Calculated properties

Al6P2As3Sb (Cm)
functional: GGA-PBEsol
theoretical density: 3.440 g/cm^3
mean nearest-neighbor separation: 2.422 angstrom
a-axis lattice constant: 17.47 angstrom
b lattice parameter: 4.022 angstrom
c lattice constant: 8.055 angstrom
cell angle beta (conventional cell): 103.3 °